Q: What does PBEsol give for BaSrMg4Ti4O14 (Cm) (remark: doubtful)?
A: The reciprocal of the direction-averaged inverse hole effective mass is 1.797 mₑ.

Task: estimate the r²SCAN result for SrCa3Se4 (Imma).
Answer: reciprocal of the direction-averaged inverse hole effective mass 0.441 mₑ

Task: estimate the r²SCAN result for I3InSn (#148).
Answer: reciprocal of the direction-averaged inverse hole effective mass 0.378 mₑ

Task: estimate the rVV10 result for PtS4Se2Sn2 (#8) (remark: doubtful: it relaxed to a cell whose proportions differ from the given one's by over 8%).
Answer: reciprocal of the direction-averaged inverse hole effective mass 0.449 mₑ, Hill shear modulus 22.51 GPa, VRH-averaged elastic modulus E 56.75 GPa and Poisson's ratio (Hill) 0.261